First-principles data

## initially bare α-Al2O3(0001), after adsorbing 5.1 HCl per nm², 1.37 nm² cell
r²SCAN+rVV10 results
remark: from a provisional projection
H-O ICOHP (avg.), added H attached to 1 O: -9.14 eV
avg. H-O bond order from ICOBI, added H on 1 O: 0.76